DFT results

Calculations on Ca2IrCuAl4 (Amm2) with r²SCAN (remark: metallic, and in good metals electrons carry most of the heat) yield a bulk-to-shear modulus ratio of 1.38, a longitudinal sound velocity vL of 5.14 km/s, a transverse acoustic velocity of 3.12 km/s, a vm of 3.45 km/s, a Debye temperature TD of 382 K and a glass limit of κ_lat of 0.87 W/m-K.